First-principles data

formula, space group, functional, result
Br₄Na₂V, Cmmm, r²SCAN+U+rVV10, effective density of valence states at 300 K 9.1e+19 per cm³; distance to the next valence band of its spin 0.13 eV; distance to the valence top of the other spin 1.70 eV
Mg30ZnNiO32, P4/mmm, r²SCAN+U, effective density of valence states at 300 K 9e+19 per cm³; distance to the next valence band of its spin 0.30 eV; distance to the valence top of the other spin 0.66 eV
Co₂Mn₃O₂₄P₆Ti, P1, r²SCAN+U, effective density of valence states at 300 K 3.9e+20 per cm³; distance to the next valence band of its spin 0.63 eV; distance to the valence top of the other spin 0.05 eV
HMnO₁₀P₃Rb, C2, r²SCAN+U, effective density of valence states at 300 K 1e+20 per cm³; distance to the next valence band of its spin 0.20 eV; distance to the valence top of the other spin 1.01 eV
Fr₂NaCmCl₆, Fm3̄m, r²SCAN+rVV10, effective density of valence states at 300 K 3.8e+20 per cm³; distance to the next valence band of its spin 0.00 eV; distance to the valence top of the other spin 0.54 eV
Ca₅Cr₃O₁₃, P1, r²SCAN+U, effective density of valence states at 300 K 1e+21 per cm³; distance to the next valence band of its spin 0.00 eV; distance to the valence top of the other spin 0.13 eV
Cs₃LaPu₂S₆, C2/m, r²SCAN+rVV10, effective density of valence states at 300 K 3.5e+20 per cm³; distance to the next valence band of its spin 0.00 eV; distance to the valence top of the other spin 1.69 eV
Br₆KNp₂, C2/m, r²SCAN+rVV10, effective density of valence states at 300 K 1.2e+20 per cm³; distance to the next valence band of its spin 0.91 eV
CsHO₆P₂, P1̄, r²SCAN, effective density of valence states at 300 K 2.8e+21 per cm³; distance to the next valence band 0.03 eV
BaO₆PuY, P3̄1c, r²SCAN, effective density of valence states at 300 K 1.1e+20 per cm³; distance to the next valence band of its spin 0.07 eV; distance to the valence top of the other spin 0.13 eV
EuKO₁₂P₄, P2₁/c, r²SCAN, effective density of valence states at 300 K 1e+21 per cm³; distance to the next valence band of its spin 0.00 eV; distance to the valence top of the other spin 0.19 eV
F₆PdTc, R3̄, r²SCAN, effective density of valence states at 300 K 4.3e+20 per cm³; distance to the next valence band of its spin 0.09 eV; distance to the valence top of the other spin 0.60 eV
F₁₂KTl₂V₃, R3̄m, r²SCAN+U, effective density of valence states at 300 K 2.7e+20 per cm³; distance to the next valence band of its spin 0.20 eV; distance to the valence top of the other spin 2.27 eV
Ag₂NpS₄Tl₂, C2/m, r²SCAN, effective density of valence states at 300 K 2.7e+19 per cm³; distance to the next valence band of its spin 0.17 eV; distance to the valence top of the other spin 0.26 eV
MgTaMoO6, P42nm, r²SCAN+U, effective density of valence states at 300 K 3.9e+20 per cm³; distance to the next valence band of its spin 0.10 eV; distance to the valence top of the other spin 0.75 eV
CuRbSe₃U, Cmcm, r²SCAN+rVV10, effective density of valence states at 300 K 1.7e+20 per cm³; distance to the next valence band of its spin 0.01 eV; distance to the valence top of the other spin 0.58 eV
Ag₂Cl₆K₂Ni, C2/m, r²SCAN+U+rVV10, effective density of valence states at 300 K 3.7e+20 per cm³; distance to the next valence band of its spin 0.11 eV; distance to the valence top of the other spin 0.00 eV
Cu₃F₁₂Li₄Pb, Im3̄, r²SCAN, effective density of valence states at 300 K 6.3e+19 per cm³; distance to the next valence band of its spin 0.13 eV; distance to the valence top of the other spin 0.41 eV
BaCr₂O₈Pd, P3̄, r²SCAN, effective density of valence states at 300 K 1.8e+20 per cm³; distance to the next valence band of its spin 0.09 eV; distance to the valence top of the other spin 0.85 eV
Rb3La3PuS8, R-3m, r²SCAN+rVV10, effective density of valence states at 300 K 6.9e+19 per cm³; distance to the next valence band of its spin 0.00 eV; distance to the valence top of the other spin 0.52 eV
CrF₆Rb₂, Fm3̄m, r²SCAN+U, effective density of valence states at 300 K 2.5e+21 per cm³; distance to the next valence band of its spin 0.00 eV; distance to the valence top of the other spin 1.60 eV
ClCrO₄Sr₂, Pbcm, r²SCAN+U, effective density of valence states at 300 K 8.6e+20 per cm³; distance to the next valence band of its spin 0.00 eV; distance to the valence top of the other spin 2.06 eV
CaCl₆CrNa, P3̄1c, r²SCAN+U+rVV10, effective density of valence states at 300 K 6.7e+20 per cm³; distance to the next valence band of its spin 0.00 eV; distance to the valence top of the other spin 0.17 eV
CaLa₂NbO₆, R3̄, r²SCAN, effective density of valence states at 300 K 1.3e+20 per cm³